First-principles data

Q: What does MACE-MPA-0 (machine-learned potential) give for FeIrTiZn (F$\bar{4}$3m, no. 216) (remark: without LO-TO splitting)?
A: The highest Γ-point phonon frequency is 217 cm-1.

Task: estimate the GGA-PBEsol result for GaRhSr (P4/nmm, no. 129) (remark: without LO-TO splitting).
Answer: highest Γ-point phonon frequency 234 cm-1

Task: estimate the PBEsol+U result for Mg2CdZnTe4 (P-42m).
Answer: lowest zone-center optical phonon frequency (negative if imaginary) 40.62 cm-1, orientationally averaged electronic relative permittivity ε$_{r}$,∞ 7.042, n$_{∞}$ (orientational average) 2.654 and linear birefringence (e-ray index minus o-ray index) -0.030

Task: estimate the MACE-MPA-0 (machine-learned potential) result for Ti2Ge2O7 (C2/m) (remark: doubtful: it relaxed to a cell whose proportions differ from the given one's by over 8%).
Answer: V/N 12.2 A^3/atom